First-principles data

When Th2Ag2Zn15 (space group R-3m) is calculated with DFT (r2SCAN), the bulk modulus is 103 GPa.

When orthorhombic Zr4BN3 (space group Cmcm) is calculated with r2SCAN+rVV10, the bulk modulus is 240 GPa.

We ran DFT (r2SCAN) on the (100) surface of HfTa11Si24 (space group C2) and found that its work function is 3.96 eV.

We ran r2SCAN+U+rVV10 on triclinic Ba16CaMn7I48 (space group P-1) and found that its bulk modulus is 21 GPa.

When orthorhombic Hf3Fe2Si3 (space group Cmcm) is calculated with r2SCAN+rVV10, the net moment is 0.00 μB/atom.

When Ge (211) is calculated with DFT (LDA), the work function is 4.75 eV. Experiment gives Ge (cubic, Fd-3m) a work function of 4.8 eV (300 K).

When orthorhombic VRh (110) (space group Cmmm) is calculated with the study of adsorption in the RPA (on RPBE's orbitals and structures), the energy of CO on one atom less that at its best other site, in the RPA is -0.09 eV.

We ran hybrid DFT (HSE06) on monoclinic DyBiBr6 (space group C2) (remark: 4f levels left out) and found that its calculated band gap is 4.39 eV.